First-principles data

DFT-r2SCAN gives Ta (tantalum) (Im-3m, no. 229) ([111] tensile deformation with full transverse and shear relaxation) (remark: the structure may change to another form before the highest stress; past the first instability in r2SCAN) a ρv² of the slowest elastic wave at 22.5% elongation of 14.9 GPa, a ρv² of the slowest elastic wave at 25% elongation of 9.5 GPa, a ρv² of the slowest elastic wave at 27.5% elongation of 3.4 GPa and a ρv² of the slowest elastic wave at 32.5% elongation of -10.3 GPa. DFT-r2SCAN gives CeO2 (ceria) (Fm-3m, no. 225) (fluorite phase, (001)[110] shear deformation with the remaining strain components free to relax) (remark: past the first instability in r2SCAN) a lowest Christoffel eigenvalue ρv² over all propagation directions at 24.5% shear strain of 16.7 GPa and a lowest Christoffel eigenvalue ρv² over all propagation directions at 28% shear strain of 5.6 GPa. DFT-r2SCAN predicts that Cu (Fm-3m) (in compression along [100], other stresses relaxed) has a lowest elastic wave modulus when strained 7% in compression of 17.3 GPa. DFT-r2SCAN predicts that TiN (titanium nitride) (Fm-3m, no. 225) ([221] tensile deformation with full transverse and shear relaxation) has a ρv² of the slowest elastic wave at 10% elongation of 105.3 GPa and a ρv² of the slowest elastic wave at 12.5% elongation of 75.2 GPa.